r2SCAN on HSE06 geometries run on AlN (aluminum nitride), Au_Al defect, charge -1, spin 1/2, about C3v symmetry, nucleus: Al with 4 N at 1.89 to 1.91 Å, 4.96 Å from the atom with the most spin (remark: the isotropic part lacks core polarization) finished: isotropic hyperfine parameter a for ²⁷Al = 13.7 MHz, axial part b of the aluminum-27 hyperfine interaction (A∥ = A_iso + 2b) = 1.61 MHz